We ran HISS on the arsenic vacancy near the interface between Al2O3 and In-terminated InAs(001) (8.2 Å into the InAs from interface 2, the lower cation-terminated (001) face of InAs against Al2O3, at a site bonded to 4 In) (remark: one site in one model; one charge is only metastable; the same calculation in HSE06 missed its lab check) and found that its transition level above valence band of InAs (+2/+1) is -0.09 eV, its transition level above valence band of InAs (+1/0) is 0.94 eV, its transition level above valence band of InAs (+1/-1) is 0.85 eV and its transition level above valence band of InAs (0/-1) is 0.76 eV. We ran HISS on the arsenic vacancy near the interface between HfO2 and In-terminated InAs(001) (8.1 Å into the InAs from interface 1, the upper cation-terminated (001) face of InAs against HfO2, at a site bonded to 4 In) (remark: one site in one model; one charge is only metastable; the same calculation in HSE06 missed its lab check) and found that its transition level above valence band of InAs (+1/0) is 0.99 eV, its transition level above valence band of InAs (+1/-1) is 0.90 eV, its transition level above valence band of InAs (0/-1) is 0.80 eV and its transition level above valence band of InAs (-1/-2) is 1.42 eV.